Simulation summary

At the PBEsol on HSE06 geometries level, the N_O-H_i associate in B1 MgO (charge +1, spin 1/2, about Cs symmetry, nucleus: O with 6 Mg at 2.07 to 2.16 Å, 2.93 Å from the atom with the most spin, mean of 2 alike) shows an isotropic ¹⁷O HFCC of -4.69 MHz, an anisotropic ¹⁷O hyperfine coupling constant b (A∥ = a + 2b) of -12.4 MHz, a ¹⁷O quadrupole coupling constant of -1.29 MHz and an atomic spin population (Voronoi partitioning) of 0.078 electrons. According to r2SCAN on HSE06 geometries, the Ga_Zn-Li_Zn associate in ZnGaInO4 (space group No. 10) (Ga and Zn ordered in rows, charge +1, spin 1/2, about C1 symmetry, nucleus: O with 1 Ga at 1.92 Å, 1 Li at 2.01 Å and 1 Zn at 2.04 Å, with the most spin) (remark: in a test radical the isotropic part was over 25% off the all-electron value) has an isotropic ¹⁷O HFCC of -92.4 MHz and an anisotropic ¹⁷O hyperfine coupling constant b (A∥ = a + 2b) of -112 MHz. According to PBEsol on HSE06 geometries, the Nb_Zr-H_i associate in monoclinic ZrO2 (space group No. 14) (charge +1, spin 1/2, about C1 symmetry, nucleus: O with 1 Nb at 2.08 Å and 3 Zr at 2.17 to 2.27 Å, 2.08 Å from the atom with the most spin) has an isotropic ¹⁷O HFCC of 0.81 MHz, an anisotropic ¹⁷O hyperfine coupling constant b (A∥ = a + 2b) of -6.78 MHz, a ¹⁷O quadrupole coupling constant of -1.30 MHz and an atomic spin population (Voronoi partitioning) of 0.055 electrons. According to HSE06, C on O's site next to Ta on Hf's site in monoclinic HfO2 (space group P21/c) (charge 0, spin 1/2, on the O site with 4 Hf at a mean 2.20 Å, about C1 symmetry, nucleus: O with 3 Hf at 2.04 to 2.15 Å, 2.9 Å from the atom with the most spin) (remark: this charge is never the stable one) has an isotropic ¹⁷O HFCC of -8.65 MHz, an anisotropic ¹⁷O hyperfine coupling constant b (A∥ = a + 2b) of -4.17 MHz, a ¹⁷O quadrupole coupling constant of -0.69 MHz, an asymmetry parameter η of 0.48, an atomic spin population (Voronoi partitioning) of 0.028 electrons and a PAW-sphere s spin population of the atom of 0.001 electrons. According to r2SCAN on HSE06 geometries, Ni on Hf's site in HfSiO4 (space group I41/amd) (charge 0, spin 1, about C1 symmetry, nucleus: O with 1 Si at 1.63 Å, 1 Hf at 2.06 Å and 1 Ni at 2.14 Å, 2.14 Å from the atom with the most spin) (remark: in a test radical the isotropic part was over 25% off the all-electron value) has an isotropic ¹⁷O HFCC of -18.3 MHz and an anisotropic ¹⁷O hyperfine coupling constant b (A∥ = a + 2b) of -4.40 MHz. According to DD-PBE0 on HSE06 geometries, Os_Al in sapphire (Al2O3) (charge +3, spin 1, about C1 symmetry, nucleus: O with 1 Os at 1.83 Å and 3 Al at 1.93 to 2.17 Å, 1.83 Å from the atom with the most spin) has an isotropic ¹⁷O HFCC of -2.81 MHz, an anisotropic ¹⁷O hyperfine coupling constant b (A∥ = a + 2b) of -9.28 MHz and an atomic spin population (Voronoi partitioning) of 0.085 electrons. At the r2SCAN on HSE06 geometries level, Ru_Ti in rutile TiO2 (space group No. 136) (charge +3, spin 1/2, about Cs symmetry, nucleus: O with 1 Ru at 1.84 Å and 2 Ti at 2.11 to 2.14 Å, 1.84 Å from the atom with the most spin, mean of 4 alike) (remark: in a test radical the isotropic part was over 25% off the all-electron value) shows an isotropic ¹⁷O HFCC of -6.51 MHz and an anisotropic ¹⁷O hyperfine coupling constant b (A∥ = a + 2b) of -15.5 MHz. According to HSE06, the Hf_Ge-V_O associate in hexagonal GeO2 (charge +1, spin 1/2, about C1 symmetry, nucleus: O with 2 Ge at 1.74 to 1.75 Å, 3.36 Å from the atom with the most spin) (remark: this charge is never the stable one) has an isotropic ¹⁷O HFCC of -6.58 MHz, an anisotropic ¹⁷O hyperfine coupling constant b (A∥ = a + 2b) of -0.80 MHz, a ¹⁷O quadrupole coupling constant of -7.48 MHz, an asymmetry parameter η of 0.63, an atomic spin population (Voronoi partitioning) of 0.012 electrons and a PAW-sphere s spin population of the atom of 0.001 electrons. At the HSE06 level, the Mg_Hf-W_Hf associate in ordered Hf0.5Zr0.5O2 (space group No. 7) (polar orthorhombic phase, Hf and Zr in alternate (001) planes, charge +1, spin 1/2, about C1 symmetry, nucleus: O with 2 Hf at 2.02 to 2.20 Å and 1 Zr at 2.16 Å, 2.64 Å from the atom with the most spin) shows an isotropic ¹⁷O HFCC of -10.2 MHz, an anisotropic ¹⁷O hyperfine coupling constant b (A∥ = a + 2b) of -9.55 MHz, a ¹⁷O quadrupole coupling constant of 1.79 MHz, an asymmetry parameter η of 0.66, an atomic spin population (Voronoi partitioning) of 0.053 electrons and a PAW-sphere s spin population of the atom of 0.002 electrons. At the r2SCAN on HSE06 geometries level, Os_Ti in tetragonal TiSrO3 (space group No. 140) (charge +2, spin 1, about C1 symmetry, nucleus: O with 2 Ti at 1.87 to 2.05 Å and 2 Sr at 2.69 to 2.70 Å, 4.29 Å from the atom with the most spin) (remark: some of the distortion may be the host's own; in a test radical the isotropic part was over 25% off the all-electron value) shows an isotropic ¹⁷O HFCC of -1.01 MHz and an anisotropic ¹⁷O hyperfine coupling constant b (A∥ = a + 2b) of -0.86 MHz. According to r2SCAN on HSE06 geometries, the Al_Sn-Al_Sn associate in rutile SnO2 (space group No. 136) (charge -1, spin 1/2, about Cs symmetry, nucleus: O with 2 Al at 2.11 to 2.16 Å and 1 Sn at 2.21 Å, with the most spin) (remark: in a test radical the isotropic part was over 25% off the all-electron value) has an isotropic ¹⁷O HFCC of -98.5 MHz and an anisotropic ¹⁷O hyperfine coupling constant b (A∥ = a + 2b) of -119 MHz. At the r2SCAN on HSE06 geometries level, the Al_Y-Al_Y associate in bixbyite Y2O3 (charge -1, spin 1/2, on the Y site with 6 O at a mean 2.28 Å and the Y site with 6 O at a mean 2.28 Å, about C1 symmetry, nucleus: O with 4 Y at 2.23 to 2.35 Å, 4.47 Å from the atom with the most spin) (remark: in a test radical the isotropic part was over 25% off the all-electron value) shows an isotropic ¹⁷O HFCC of -17.5 MHz and an anisotropic ¹⁷O hyperfine coupling constant b (A∥ = a + 2b) of -3.98 MHz. At the DD-PBE0 on HSE06 geometries level, the Zn_In-Zr_In associate in cubic In2O3 (charge +1, spin 1/2, on the In site with 6 O at a mean 2.19 Å and the In site with 6 O at a mean 2.19 Å, about C1 symmetry, nucleus: O with 4 In at 2.15 to 2.27 Å, 2.66 Å from the atom with the most spin) shows an isotropic ¹⁷O HFCC of -12.1 MHz, an anisotropic ¹⁷O hyperfine coupling constant b (A∥ = a + 2b) of -15.0 MHz, a ¹⁷O quadrupole coupling constant of -1.20 MHz and an atomic spin population (Voronoi partitioning) of 0.084 electrons. At the DD-PBE0 on HSE06 geometries level, the Li_Ga-N_O associate in monoclinic Ga2O3 (charge +2, spin 1/2, on the Ga site with 4 O at a mean 1.84 Å and the O site with 3 Ga at a mean 1.87 Å, about C1 symmetry, nucleus: O with 4 Ga at 1.88 to 2.10 Å, 3.63 Å from the atom with the most spin) shows an isotropic ¹⁷O HFCC of -6.65 MHz, an anisotropic ¹⁷O hyperfine coupling constant b (A∥ = a + 2b) of -1.20 MHz, a ¹⁷O quadrupole coupling constant of -2.48 MHz and an atomic spin population (Voronoi partitioning) of 0.007 electrons. According to r2SCAN on HSE06 geometries, the N_O-N_O associate in hexagonal La2O3 (space group No. 164) (charge +3, spin 1/2, on the O site with 4 La at a mean 2.39 Å and the O site with 4 La at a mean 2.39 Å, about Ci symmetry, nucleus: O with 4 La at 2.38 to 2.46 Å, 2.87 Å from the atom with the most spin, mean of 2 alike) (remark: in a test radical the isotropic part was over 25% off the all-electron value) has an isotropic ¹⁷O HFCC of -3.97 MHz and an anisotropic ¹⁷O hyperfine coupling constant b (A∥ = a + 2b) of -2.21 MHz. At the DD-PBE0 on HSE06 geometries level, the Ag_Zn-Na_Zn associate in zincite (ZnO) (charge 0, spin 1, about Cs symmetry, nucleus: O with 2 Zn at 1.95 Å, 1 Ag at 2.06 Å and 1 Na at 2.24 Å, 2.06 Å from the atom with the most spin) shows an isotropic ¹⁷O HFCC of -21.9 MHz, an anisotropic ¹⁷O hyperfine coupling constant b (A∥ = a + 2b) of -32.1 MHz, a ¹⁷O quadrupole coupling constant of -8.33 MHz and an atomic spin population (Voronoi partitioning) of 0.428 electrons. At the PBEsol on HSE06 geometries level, the Al_Si-S_O associate in alpha-quartz SiO2 (charge +2, spin 1/2, about C1 symmetry, nucleus: O with 2 Si at 1.59 to 1.64 Å, 3.9 Å from the atom with the most spin) shows an isotropic ¹⁷O HFCC of -4.21 MHz, an anisotropic ¹⁷O hyperfine coupling constant b (A∥ = a + 2b) of -0.98 MHz, a ¹⁷O quadrupole coupling constant of -5.42 MHz and an atomic spin population (Voronoi partitioning) of 0.005 electrons. At the HSE06 level, Ga on Al's site next to O on N's site in wurtzite AlN (space group P63mc) (charge 0, spin 1/2, about Cs symmetry, nucleus: O with 3 Al at 1.81 to 1.83 Å, part of the defect, 2.51 Å from the atom with the most spin) (remark: this charge is never the stable one) shows an isotropic ¹⁷O HFCC of -197 MHz, an anisotropic ¹⁷O hyperfine coupling constant b (A∥ = a + 2b) of -18.6 MHz, a ¹⁷O quadrupole coupling constant of 3.16 MHz, an asymmetry parameter η of 0.05, an atomic spin population (Voronoi partitioning) of 0.154 electrons and a PAW-sphere s spin population of the atom of 0.021 electrons.